Simulation summary

Formula  Symmetry  Case  Method  Result
TaNbN  Cm  -  DFT (PBE)  electronic density of states near the Fermi level (within about 0.2 eV) 0.363 states/eV per atom
AgTa  Cmmm  -  DFT (PBEsol)  electronic density of states near the Fermi level (within about 0.2 eV) 0.684 states/eV per atom; average electron speed at the Fermi level 5.589 10⁵ m/s
PdCu3N  Pm-3m  +3% biaxial strain in the (110) plane, other dimensions held  DFT (PBE)  electronic density of states near the Fermi level (within about 0.2 eV) 0.123 states/eV per atom; strain energy per atom 21.10 meV/atom; mean in-plane stress σ∥ (positive = tensile) 9.052 GPa
Pt2Au2CdGe  P-6m2  -  DFT (PBE)  electronic density of states near the Fermi level (within about 0.2 eV) 0.394 states/eV per atom
Pb3Ge2Si  P3m1  -  DFT (LDA)  electronic density of states near the Fermi level (within about 0.2 eV) 0.089 states/eV per atom; modulus of rigidity (Hill average) 28.53 GPa; Hill-averaged Young's modulus 71.74 GPa; stiffness matrix element C11 92.37 GPa; stiffness matrix element C12 31.24 GPa; stiffness matrix element C13 24.94 GPa
CaF2-type NiSi2  -  +0.75% biaxial strain in the (001) plane  DFT (PBE)  electronic density of states near the Fermi level (within about 0.2 eV) 0.300 states/eV per atom; average electron speed at the Fermi level 6.862 10⁵ m/s; strain energy per atom 0.409 meV/atom; mean in-plane stress σ∥ (positive = tensile) 0.700 GPa
MoNbCN  P3m1  +3% uniaxial strain along [1-100]  DFT (LDA)  electronic density of states near the Fermi level (within about 0.2 eV) 0.287 states/eV per atom
Sn2AuAgNi4  P4/mmm  -  DFT (PBE)  electronic density of states near the Fermi level (within about 0.2 eV) 0.555 states/eV per atom
Ni3TeP3Cl3  R3  +1.6% uniaxial strain along [0001], other dimensions held  DFT (LDA)  electronic density of states near the Fermi level (within about 0.2 eV) 0.609 states/eV per atom; strain energy per atom 0.566 meV/atom; uniaxial stress (tension positive) 0.581 GPa
VMoP2Br2  P-6m2  on the lattice of MoVP2Cl2  DFT (LDA)  electronic density of states near the Fermi level (within about 0.2 eV) 0.784 states/eV per atom
Ni2Co2GeSi3  Pm  -  PW91  electronic density of states near the Fermi level (within about 0.2 eV) 0.389 states/eV per atom
rutile NbO2  -  at 6 GPa  DFT (PBEsol)  electronic density of states near the Fermi level (within about 0.2 eV) 0.480 states/eV per atom